First-principles data

Calculations on AsI3 (P-1, triclinic) with r²SCAN+D4 yield a formation energy of -0.19 eV per atom. When AsI3 (D0_5, trigonal, R-3) is measured, the formation enthalpy is -0.151 eV/atom (298 K).
Calculations on MnNiO2 (R-3m, rhombohedral) with r²SCAN+rVV10 yield a formation energy of -1.58 eV per atom.
Calculations on AlIr2Zr3 (Fd-3m, cubic) with r2SCAN yield a formation energy of -0.90 eV per atom.
Calculations on BiBrO2Sr (I4mm, tetragonal) with PBE yield a formation energy of -1.90 eV per atom.